Computed values

Calculations on the band of the wag of H bonded to two Si (mixed with the rock of SiH2 bonded to Ge and Si; wag of SiH2 bonded to Si; one mode per cell) at the reacting site after the step Si2H6(g) → Si2H5* + H* (at the two atoms of one dimer (bare Si and bare Ge)) on Si(001)-2×1 surface without adsorbates (2.4 nm² per periodic cell) with PBEsol (remark: the product may have lower forms) yield a harm. freq. of 448 cm^-1.

Calculations on the band of the Si-O stretch of O bonded to Hf and Si (mixed with the Hf-O stretch of O bonded to Hf and Si; one mode per cell) at the reacting site after the step O-H* + HfCl4 → O-HfCl3* + HCl on dried a-SiO₂ surface (strained, exposed Si, 1.4 free OH nm⁻²) (1.5 nm² per periodic cell) with r²SCAN+rVV10 (remark: such values missed their lab check in r2SCAN+rVV10; one small patch, and a learned potential made the glass; the product may have lower forms) yield a harm. freq. of 1027 cm^-1.